With r2SCAN+rVV10, we obtain for a surface Si atom (bonded to Cl, Ge and Si, and to O of the adsorbate; 2.3 Å below the adsorbate-free surface's top heavy atom) beside intact adsorbed O2 on (100)-oriented Si0.5Ge0.5 in the 2×1 dimer reconstruction with one chemisorbed Cl at every dimer atom (coverage 0.82 × 10¹⁴ cm⁻²) (remark: one random arrangement of the alloy; at best metastable, as a reacted form is lower; a bond of the surface opens) a r(Si-Cl) of 2.19 angstrom, a r(Si-Ge) of 2.33 angstrom, a bond distance R(Si–Si) of 2.35 angstrom and a length of the Si-O bond to the adsorbed species of 1.66 angstrom.